monoclinic ZrTa2MoSi2 [No. 8] by r2SCAN+SOC -> ΔEf -0.55 eV per atom
orthorhombic V3Co6ZnGa2 [No. 71] by PET-OMat-S (machine-learned potential) -> ΔEf -0.26 eV per atom
orthorhombic BiSb3S4O4 [No. 38] by DFT (r2SCAN) -> ΔEf -0.76 eV per atom
trigonal ScCo2ZnGe2 [No. 164] by MACE-MPA-0 (machine-learned potential) -> ΔEf -0.41 eV per atom
cubic HfRhIrSn [No. 216] by RPA@r2SCAN (remark: doubtful: it includes the strain energy of another functional's geometry) -> ΔEf -0.73 eV per atom
ZrIrCu [Cmcm] by TM -> ΔEf -0.54 eV per atom
BaCdPb [P63/mmc] by PET-OMAD-S (machine-learned potential) (remark: doubtful: it relaxed to a cell whose proportions differ from the given one's by over 8%) -> ΔEf -0.45 eV per atom
rhombohedral VFe4AlSi2 [No. 166] by DFT (LDA) (remark: doubtful: it includes the strain energy of another functional's geometry) -> ΔEf -0.70 eV per atom
rhombohedral Ag8SF6 [No. 148] by hybrid DFT (HSE06) -> ΔEf -0.89 eV per atom
hexagonal NaBrF2 [No. 194] by PET-MAD-S 1.6 (machine-learned potential) -> ΔEf -1.85 eV per atom
rhombohedral CaMnF6 [No. 166] by DFT (r2SCAN) -> ΔEf -3.25 eV per atom
monoclinic LuSc3C2F4 [No. 8] by WC (remark: doubtful: it includes the strain energy of another functional's geometry) -> ΔEf -2.54 eV per atom
RuNiCuAl3 [P4mm] by DFT (PBEsol) -> ΔEf -0.55 eV per atom
rhombohedral Ga5PBi3Sb [No. 160] by DFT (PBEsol) -> ΔEf 0.00 eV per atom
orthorhombic IrSi2 [No. 58] by DFT (PBEsol) -> ΔEf -0.45 eV per atom
cubic Mg2SiS4 [No. 227] by DFT (r2SCAN) -> ΔEf -1.21 eV per atom